[r2SCAN+rVV10] body-centered cubic Nb: magnetic moment = 0.0 μB per atom
[r2SCAN meta-GGA] PrAgZnAs2 (P3m1, no. 156) (remark: 4f moments left out): magnetic moment = 0.0 μB per atom
[r2SCAN meta-GGA] NdMn12 (I-4m2, no. 119) (remark: 4f moments left out; the magnetic order is undecided): magnetic moment = 0.0 μB per atom
[r2SCAN+rVV10] Ag7NiSb8S8 (P1, no. 1): magnetic moment = 0.0 μB per atom
[r2SCAN meta-GGA] TiAu3 (Pmmn, no. 59): magnetic moment = 0.0 μB per atom
[HSE06 hybrid DFT] Ag2CdGeS4 (Pna21, no. 33): magnetic moment = 0.0 μB per atom
[r2SCAN meta-GGA] CaCd7Zn8Se8S8 (P1, no. 1): magnetic moment = 0.0 μB per atom
[r2SCAN meta-GGA] BaMg2Ge2 (I4/mmm, no. 139): magnetic moment = 0.0 μB per atom
[r2SCAN+rVV10] TaNi2Te2 (Pnma, no. 62): magnetic moment = 0.0 μB per atom
[r2SCAN meta-GGA] Fe31Ga (Fm-3m, no. 225): magnetic moment = 2.5 μB per atom
[r2SCAN meta-GGA] CdPt2Se3 (P-3m1, no. 164): magnetic moment = 0.0 μB per atom
[r2SCAN meta-GGA] Ni7Si (Fm-3m): magnetic moment = 0.5 μB per atom
[DFT (PBEsol)] Ti7Nb8C16Bi (P-1, no. 2): magnetic moment = 0.0 μB per atom
[r2SCAN meta-GGA] La31V (P4/mmm): magnetic moment = 0.0 μB per atom
[optB86b-vdW] Mn3N (P6322): magnetic moment = 0.0 μB per atom
[r2SCAN meta-GGA] LaSb3O9 (Cmcm, no. 63): magnetic moment = 0.0 μB per atom
[r2SCAN meta-GGA] KPdSn2 (Cmcm, no. 63): magnetic moment = 0.0 μB per atom
[r2SCAN+U] Cu7ZnCr8O32 (P-1, no. 2): magnetic moment = 0.0 μB per atom
[r2SCAN meta-GGA] YAg6Si2 (P4/mmm, no. 123): magnetic moment = 0.0 μB per atom
[r2SCAN+rVV10] HfTaSi (I4/mmm): magnetic moment = 0.0 μB per atom
[r2SCAN meta-GGA] CuScW2O8 (C2/c, no. 15): magnetic moment = 0.0 μB per atom
[r2SCAN meta-GGA] Mn2Ru3Al4 (P-3m1, no. 164): magnetic moment = 0.0 μB per atom
[r2SCAN+rVV10] Sc3Te2S2 (C2/m, no. 12): magnetic moment = 0.0 μB per atom
[HSE06 hybrid DFT] Ag2MgGeTe4 (I-42m, no. 121): magnetic moment = 0.0 μB per atom
[r2SCAN+rVV10] NaPt2Se3 (P-3m1, no. 164): magnetic moment = 0.0 μB per atom
[r2SCAN meta-GGA] delafossite CuAlO2 (R-3m, no. 166): magnetic moment = 0.0 μB per atom
[HSE06+D3] Cu2CdSnSeS3 (Cm, no. 8): magnetic moment = 0.0 μB per atom
[r2SCAN meta-GGA] Heusler Co2TiSn (Fm-3m, no. 225): magnetic moment = 0.5 μB per atom; vs measured: saturation moment per atom = 0.49 μB (full Heusler)
[DFT-LDA] Sc3TlB (Pm-3m): magnetic moment = 0.0 μB per atom
[r2SCAN meta-GGA] Cs2MgTe2 (Ibam, no. 72): magnetic moment = 0.0 μB per atom
[r2SCAN+U+rVV10] Ba16CaMn7I48 (P-1, no. 2) (remark: the magnetic order is undecided): magnetic moment = 0.1 μB per atom
[r2SCAN meta-GGA] YPd5P (P4/mmm): magnetic moment = 0.0 μB per atom